A Ga atom (bonded to 4 O; 2.21 Å from the defect) at interstitial H (charge +1; as a hydroxyl; nearest metals Ga at 2.2 Å, Zn at 2.3 Å, Zn at 2.4 Å, In at 3.1 Å and Ga at 3.1 Å) in a-InGaZnO4 (low density, 4.75 g/cc) was studied in HSE06 on r2SCAN geometries (remark: such values missed their lab check; a learned potential made the glass; includes a lasting rearrangement of the glass), where its ⁷¹Ga quadrupole coupling constant (C_Q) equals 20.8 MHz.